First-principles data

crystal  symmetry  case  theory  remark  result
Pd9AgSn2  P4/mmm  neutral Sn vacancy, 24-atom cell, from the pure elements  r2SCAN+SOC  doubtful: it includes the strain energy of another functional's geometry  defect formation energy 3.30 eV
monoclinic Y₂Sc₄P₂As₃Sb  Cm  -  PET-OMat-S (machine-learned potential)  -  volume 22.2 Å³ per atom
Mg8Ag2In  Imm2  -  r2SCAN+D3(BJ)  -  enthalpy of formation -0.10 eV per atom
ZrNbW2N4  P-6m2  neutral N vacancy (next to 3 W and 3 Zr), 32-atom cell  r2SCAN  -  electronic density of states near the Fermi level (within about 0.4 eV) 0.316 states/eV per atom
monoclinic Zr₄N₅  C2/m  -  r2SCAN+rVV10  -  electronic density of states near the Fermi level (within about 0.2 eV) 0.213 states/eV per atom
tetragonal La₂Sc₂Bi₂P  I4/mmm  Sb at the Bi position (Sb_Bi), 1 in 10  PET-OMat-S (machine-learned potential)  -  substitution energy E_sub -0.44 eV
monoclinic CsLiMgS₂  C2/m  Te at the S position (Te_S) (5-fold site), 1 in 12  GW (G₀W₀@HSE06)  -  calculated maximum bandgap in the neighbourhood of the Fermi energy 4.341 eV; calculated occupied-unoccupied gap 4.341 eV
tetragonal MoPt₄  I4/mmm  (110) surface, 7.7 Å film  HSE06  -  work function Φ 5.10 eV
AuAg₈  -  thin (110)-oriented layer, about 12 Å thick ({100} on the underlying cubic axes), with Cu for the outermost Ag  vdW-DF2  -  electronic density of states near the Fermi level (within about 0.2 eV) 0.297 states/eV per atom
K2TiRuO6  Fm-3m  -  GAM  -  electronic density of states near the Fermi level (within about 0.4 eV) 0.451 states/eV per atom
Al4NP3  R3m  (11-20) surface, 5.5 Å film  HISS  -  calculated smallest direct gap 1.590 eV
trigonal MgCdSTe  P3m1  Sb at the Te position (Sb_Te) (site 1 of 3), 1 in 12  HSE06  doubtful: a missing or small moment may come from starting with too little spin, or none  calculated maximum bandgap in the neighbourhood of the Fermi energy 0.683 eV; calculated occupied-unoccupied gap 0.000 eV; M_tot per cell 0.000 μ_B; maximum site-projected spin moment 0.000 μ_B